[harmonic transition-state theory on rev-vdW-DF2] Cl transfer from adsorbed SiH2Cl2 to the surface, leaving adsorbed SiH2Cl, on Si-terminated C54-TiSi2(111) already bearing 3.7 N(CH3)2 per square nanometer, A = 1.36 nm² (remark: this method missed its lab check on clean surfaces' barriers; an adsorbed state may be short-lived; it may split as it lands; the layer rearranges into a higher form than its reference, and a lower one may exist): log10(k_1/s⁻¹), forward step, T = 200 °C = 1.2, log10(k_1/s⁻¹), forward step, T = 300 °C = 3.0, log10(k_1/s⁻¹), forward step, T = 400 °C = 4.2
[harmonic transition-state theory on RPBE//rev-vdW-DF2] reaction Ru(CH3CH)Cp(CO)2* → RuCp(CO)2* + CH3CH* on Ru(0001) (remark: the barrier may be too low, as DFT didn't follow the whole path): log10(k_1/s⁻¹), forward step, T = 200 °C = 12.8, log10(k_1/s⁻¹), forward step, T = 300 °C = 12.8, log10(k_1/s⁻¹), forward step, T = 400 °C = 12.8, common logarithm of the rate constant of the back reaction in s⁻¹ per site, at 300 °C and unit coverages = 0.7
[harmonic transition-state theory on RPBE//rev-vdW-DF2] reaction Al(CH3)2(Cp)* → Al(CH3)(Cp)* + CH3* on Al/Sc-terminated Al3Sc(111): log10(k_1/s⁻¹), forward step, T = 200 °C = 7.2, log10(k_1/s⁻¹), forward step, T = 300 °C = 8.1, log10(k_1/s⁻¹), forward step, T = 400 °C = 8.7, common logarithm of the rate constant of the back reaction in s⁻¹ per site, at 300 °C and unit coverages = 7.5, log10 of the reaction probability per gas-surface collision at 300 °C = -10.8
[harmonic transition-state theory on RPBE//rev-vdW-DF2] reaction Mo(CH2CHCH2)Cp(CO)2* → Mo(CH2CHCH2)Cp(CO)* + CO* on Mo(110) precovered with 1.7 (Cp) per nm², A = 1.75 nm² (remark: an adsorbed state may be short-lived; may be too fast, as any rise to the separated fragments isn't counted): log10(k_1/s⁻¹), forward step, T = 200 °C = 7.6, log10(k_1/s⁻¹), forward step, T = 300 °C = 8.5, log10(k_1/s⁻¹), forward step, T = 400 °C = 9.1
[harmonic transition-state theory on rev-vdW-DF2] H-transfer step from adsorbed CHNH2 to the W(110) surface, CHNH2* → CHNH* + H* (remark: this method missed its lab check on barriers): log10(k_1/s⁻¹), forward step, T = 200 °C = 6.8, log10(k_1/s⁻¹), forward step, T = 300 °C = 8.0, log10(k_1/s⁻¹), forward step, T = 400 °C = 8.8, common logarithm of the rate constant of the back reaction in s⁻¹ per site, at 300 °C and unit coverages = -3.4
[harmonic transition-state theory on rev-vdW-DF2] the reaction NH2* → NH* + H* on Si-terminated IrSi(011) (axes b < a < c) (remark: this method missed its lab check on barriers): log10(k_1/s⁻¹), forward step, T = 200 °C = -3.2, log10(k_1/s⁻¹), forward step, T = 300 °C = -0.6, log10(k_1/s⁻¹), forward step, T = 400 °C = 1.3, common logarithm of the rate constant of the back reaction in s⁻¹ per site, at 300 °C and unit coverages = 8.7
[harmonic transition-state theory on r2SCAN+rVV10//rev-vdW-DF2] decomposition of *CCHCO to *CHC and *CO on CH3C-modified Ir(111) (CH3C coverage 4.8 nm⁻²), A = 1.03 nm² (remark: the same calculation in rev-vdW-DF2 missed its lab check on clean surfaces' barriers): log10(k_1/s⁻¹), forward step, T = 200 °C = 4.6, log10(k_1/s⁻¹), forward step, T = 300 °C = 6.2, log10(k_1/s⁻¹), forward step, T = 400 °C = 7.4, common logarithm of the rate constant of the back reaction in s⁻¹ per site, at 300 °C and unit coverages = 3.0
[harmonic transition-state theory on r2SCAN+rVV10//rev-vdW-DF2] the reaction CH2C(O)O* + O* → CHC(O)O* + OH* on Rh(211) (remark: the same calculation in rev-vdW-DF2 missed its lab check on barriers; the slab's lower magnetic state isn't used): log10 of the forward rate coefficient in s⁻¹ per surface site at 200 °C, for unit coverages of the reactants = -0.8, log10 of the forward rate coefficient in s⁻¹ per surface site at 300 °C, for unit coverages of the reactants = 1.5, log10 of the forward rate coefficient in s⁻¹ per surface site at 400 °C, for unit coverages of the reactants = 3.2, common logarithm of the rate constant of the back reaction in s⁻¹ per site, at 300 °C and unit coverages = -0.4
[harmonic transition-state theory on r2SCAN+rVV10//rev-vdW-DF2] elementary step AlH(CH3)2* → AlH(CH3)* + CH3* on θ-CuAl2(001) with Al termination (remark: the same calculation in rev-vdW-DF2 missed its lab check on barriers): log10(k_1/s⁻¹), forward step, T = 200 °C = 10.4, log10(k_1/s⁻¹), forward step, T = 300 °C = 10.6, log10(k_1/s⁻¹), forward step, T = 400 °C = 10.7, common logarithm of the rate constant of the back reaction in s⁻¹ per site, at 300 °C and unit coverages = 10.9, log10 of the reaction probability per gas-surface collision at 300 °C = 0.0
[harmonic transition-state theory on RPBE//rev-vdW-DF2] bond cleavage in adsorbed SiH2 yielding SiH* + H* on the Mo/Si termination of tetragonal MoSi2(110) (remark: only an estimate, as no saddle converged): log10(k_1/s⁻¹), forward step, T = 200 °C = 12.2, log10(k_1/s⁻¹), forward step, T = 300 °C = 12.4, log10(k_1/s⁻¹), forward step, T = 400 °C = 12.5, common logarithm of the rate constant of the back reaction in s⁻¹ per site, at 300 °C and unit coverages = 12.3
[harmonic transition-state theory on rev-vdW-DF2] dissociation of adsorbed SiH3N(CH3)2 into SiH2N(CH3)2* and H* on Si-terminated NiSi2(111) (remark: this method missed its lab check on barriers): log10(k_1/s⁻¹), forward step, T = 200 °C = 9.4, log10(k_1/s⁻¹), forward step, T = 300 °C = 9.8, log10(k_1/s⁻¹), forward step, T = 400 °C = 10.1, common logarithm of the rate constant of the back reaction in s⁻¹ per site, at 300 °C and unit coverages = 6.3, log10 of the reaction probability per gas-surface collision at 300 °C = -0.9
[harmonic transition-state theory on optB88-vdW//rev-vdW-DF2] surface reaction Al(acac)(CH3)(ads) → Al(CH3)(ads) + acac(ads) on RhAl(110) with Al/Rh termination, acac: acetylacetonate (remark: the same calculation in rev-vdW-DF2 missed its lab check on barriers): log10(k_1/s⁻¹), forward step, T = 200 °C = 1.4, log10(k_1/s⁻¹), forward step, T = 300 °C = 4.0, log10(k_1/s⁻¹), forward step, T = 400 °C = 5.8, common logarithm of the rate constant of the back reaction in s⁻¹ per site, at 300 °C and unit coverages = 10.5